Q: What does ωB97M-V//ωB97X-D3(BJ) give for the product complex of the gas-phase protolysis Pt(MeCp)(CH3)3 + CH3OH → Pt(CH3O)(CH3)3 + MeCpH (singlet; MeCpH: 1-methylcyclopentadiene) (remark: not checked against measurements)?
A: The enthalpy change from the free reactants at 298 K is 69.4 kJ mol⁻¹.

Q: What does ωB97M-V without VV10//ωB97X-D3(BJ) give for gaseous AlH(NMe2) (name: (dimethylamido)hydridoaluminium)?
A: The permanent dipole moment (PDM) is 0.92 D.

Task: estimate the ωB97M-V//ωB97X-D3(BJ) result for gaseous ZrI2 (name: zirconium diiodide).
Answer: ground-state spin multiplicity (2S + 1) 3

Task: estimate the rev-vdW-DF2 result for the reaction Ru(hfac)2* → Ru(CF3C(O)CC(CF3)O)(hfac)* + H* on Ru(0001) (hfac: hexafluoroacetylacetonate) (remark: this method missed its lab check).
Answer: activation energy from the adsorbed reactant 1.32 eV

Q: What does r2SCAN on r2SCAN+rVV10 geometries give for an F atom (in F5Mo; bonded to Mo; one of 5 alike) of reacted MoF6 (split into CH3F5Mo (with CH3 from the slab, with no bond to the surface) and F (on Si)) on amorphous SiO2 with 2.1 OSiMe3 and 2.1 OH per nm² (at a coverage of 0.69/nm²) (remark: one small patch, and a learned potential made the glass; the surface is metastable, as it has a lower form; other products may be lower; less sure, as electrons probably drifted into a level that the hole pulls down)?
A: The final-state Bader charge of F, including the core-hole charge is 0.06 e and the gain in QTAIM electron population of the adsorbate due to the core hole (exaggerates the charge transfer) is 0.28.

Q: What does r2SCAN-D4//ωB97X-D3(BJ) give for the gas-phase dissociation MgBr(NH2) → Mg(NH2) + Br (remark: not checked against measurements)?
A: The bond dissociation energy (BDE) at 0 K is 4.21 eV.

Q: What does harmonic transition-state theory on optB88-vdW//rev-vdW-DF2 give for CH$_3$CHCO* + O* → CH$_2$CHCO* + OH* on Co(0001) (remark: the same calculation in rev-vdW-DF2 missed its lab check on barriers)?
A: The log10(k$_f$/s⁻¹) at 200 °C, per site at unit coverages is -0.8, the log10(k$_f$/s⁻¹) at 300 °C, per site at unit coverages is 1.6, the log10(k$_f$/s⁻¹) at 400 °C, per site at unit coverages is 3.3 and the log10 of the backward rate constant in site⁻¹ s⁻¹ at 300 °C and unit coverages is 2.5.

Q: What does optB88-vdW//rev-vdW-DF2 give for CHC(CF$_3$)O adsorbed on the Rh (211) facet (remark: the same calculation in rev-vdW-DF2 missed its lab check)?
A: The formation energy referenced to gas-phase CH$_4$, H$_2$O, HF and H$_2$ is 4.46 eV.

Q: What does HSE06 give for H in an interstitial position adjacent to H in an interstitial position in monoclinic zirconium(IV) oxide (charge +1, spin 1/2, about C1 symmetry, nucleus: H with 1 O at 0.98 Å and 1 Zr at 2.39 Å, part of the defect, 3.12 Å from the atom with the most spin) (remark: this charge is never the stable one)?
A: The eigenvalue of A(¹H) closest to zero is -0.84 MHz, the median-magnitude eigenvalue of A(¹H) is -0.97 MHz and the ¹H principal hyperfine coupling constant (largest in magnitude) is 3.15 MHz.

Q: What does BEEF-vdW on rev-vdW-DF2 geometries give for an ordered monolayer of the thiol C6HF5S (R-SH → RS* + ½ H2, R = pentafluorophenyl) on Au(111) (clean surface) (packing density 3.92 molecules/nm², 2 per supercell) (remark: not checked against measurements; without the metal adatoms that real thiolates bind; without the herringbone reconstruction)?
A: The grafting energy per molecule from the vapour onto the ungrafted surface (favourable when negative) is -0.13 eV.

Q: What does r2SCAN give for Mn replacing Zr in zirconium(III) nitride (ZrN) (Fm-3m) (chemical potentials bounded by the elemental phases or spontaneous vacancy formation, competing compounds not considered) (remark: not checked against measurements)?
A: The solution energy of Mn under Zr-rich conditions, relative to bulk Mn is 2.12 eV and the solution energy of Mn under N-rich conditions, relative to bulk Mn is -0.10 eV.

Task: estimate the HSE06 ΔSCF result for an Al atom (bonded to 6 O at 1.85 to 2.04 Å; 2.5 Å into the amorphous Al2O3 from the interface) in a stack of a-Al$_2$O$_3$/a-InGaZnO$_4$ stack (remark: atoms' shifts narrowly missed their lab check; one small model of the interface; the frozen core made Al's shifts 12% off in test molecules).
Answer: E$_B$ − ⟨E$_B$⟩ for Al 2p (average taken inside the amorphous Al$_2$O$_3$) -0.16 eV